First-principles data

We ran r2SCAN-L on Zn2SnMg2Se5 [I4mm] and found that its DOS near E_F (about ±0.2 eV) is 0.156 states/eV per atom.
When VFe2Pt2 [C2/m] is calculated with PBEsol+DMFT, the largest long-lived d-shell local moment in the paramagnetic state is 1.701 μ_B, the largest instantaneous d-shell magnetic moment is 2.359 μ_B and the mass enhancement m*/m is 2.914.
When BaLaS2F [P4/nmm] is calculated with hybrid DFT (HSE06), the formation energy per atom is -2.83 eV per atom.
When TaHf5O12 [C2/m] (on the lattice of TaTi5O12) is calculated with DFT (r2SCAN), the mean nearest-neighbor separation is 1.961 Å and the average distance from the Hf site to its 6 nearest neighbors is 1.987 Å.
We ran PBEsol+DMFT on RuCo5Cu2 [P-6m2] (+3.38% shear strain between [11-20] and [0001]) and found that its largest long-lived d-shell local moment in the paramagnetic state is 0.805 μ_B, its largest instantaneous d-shell magnetic moment is 1.614 μ_B and its mass enhancement m*/m is 2.034.
When ordered Mg0.6Hg0.4Se [I-4m2] is calculated with hybrid DFT (HSE06), the volume is 27.5 A^3/atom.
We ran DFT-LDA on C11H12FIN4O3 [P1] (at 2 GPa) and found that its calculated lowest direct bandgap is 2.834 eV.
We ran hybrid DFT (HSE06) on Ac2SeTeBr2 [P-3m1] and found that its volume is 31.5 A^3/atom.